Computed values

Q: What does r²SCAN give for Ge substituting for P in Na3MgHP2O8 (P-1) (1 in 6)?
A: The total spin magnetic moment of the cell is 1 μB and the largest on-site spin moment is 0.565 μB.

Q: What does vdW-DF2 give for the Cs_Ba defect in BaMgLaRuO₆ (I4̄) (1 in 4) (remark: not the ground state)?
A: The total spin magnetic moment of the cell is 11 μB and the largest on-site spin moment is 1.721 μB.

Q: What does r²SCAN give for the Co_Zn defect (site 2 of 3) in Ba₂Zn₄In₃Sn (C222) (1 in 12) (remark: doubtful)?
A: The total spin magnetic moment of the cell is 1.909 μB.

Task: estimate the r²SCAN result for the Zn_Nb defect in fergusonite yttrium niobate (1 in 4).
Answer: total spin magnetic moment of the cell 3 μB and largest on-site spin moment 0.803 μB

Task: estimate the r²SCAN result for the Fᵢ× defect in Ca₆FeN₅ (P6₃/mcm) (24-atom cell).
Answer: total spin magnetic moment of the cell 5 μB and largest on-site spin moment 2.228 μB

Q: What does r²SCAN give for Cd substituting for Ga in Sr3Ga3Si2SbO14 (P321) (16.7% Cd)?
A: The total spin magnetic moment of the cell is 1 μB and the largest on-site spin moment is 0.221 μB.

Task: estimate the PBEsol result for the Y_Ba× defect (site 1 of 2) in Ba₃Y₂MoO₉ (P3̄m1) (30-atom cell).
Answer: total spin magnetic moment of the cell 1 μB and largest on-site spin moment 0.265 μB

Q: What does AM05 give for a neutral Mg vacancy (site 2 of 2) in MgCd2S3 (Cm) (36-atom cell) (remark: doubtful: the moment doesn't fit the electron count, so bands are partly filled on this k-mesh)?
A: The total spin magnetic moment of the cell is 1.423 μB and the largest on-site spin moment is 0.170 μB.

Q: What does r²SCAN give for the v_P× defect (site 2 of 2) in Al₇P₄As₃ (P1) (28-atom cell)?
A: The total spin magnetic moment of the cell is 0.999 μB and the largest on-site spin moment is 0.052 μB.

Task: estimate the r²SCAN+rVV10 result for the Pb_Li defect (8-fold site) in Li₉NS₃ (Pm3̄m) (1 in 36) (remark: doubtful: the moment doesn't fit the electron count, so bands are partly filled on this k-mesh).
Answer: total spin magnetic moment of the cell 0.866 μB and largest on-site spin moment 0.068 μB

Q: What does mTASK give for the Hg_In defect (site 1 of 3) in Sc₂In₃GaN₆ (P3m1) (1 in 9)?
A: The total spin magnetic moment of the cell is 1 μB and the largest on-site spin moment is 0.168 μB.

Task: estimate the LDA result for the v_Al× defect (site 6 of 7) in GaAl₇P₄As₄ (P1) (32-atom cell) (remark: doubtful: the moment doesn't fit the electron count, so bands are partly filled on this k-mesh).
Answer: total spin magnetic moment of the cell 1.301 μB and largest on-site spin moment 0.434 μB

Q: What does PBEsol give for the v_Cl× defect (8-fold site) in α-Y₂NCl₃ (24-atom cell) (remark: doubtful)?
A: The total spin magnetic moment of the cell is 0.111 μB and the largest on-site spin moment is 0.005 μB.

Task: estimate the LDA result for the v_As× defect in KAsS₃ (P2₁) (30-atom cell).
Answer: total spin magnetic moment of the cell 0.998 μB and largest on-site spin moment 0.208 μB

Task: estimate the HSE12s result for the Agᵢ× defect in RbAgPtF₆ (P312) (27-atom cell) (remark: doubtful).
Answer: total spin magnetic moment of the cell 0.000 μB and largest on-site spin moment 0.000 μB

Task: estimate the AM05 result for the Bi_Sr defect in double perovskite strontium aluminum tantalate (1 in 8).
Answer: total spin magnetic moment of the cell 0.998 μB and largest on-site spin moment 0.415 μB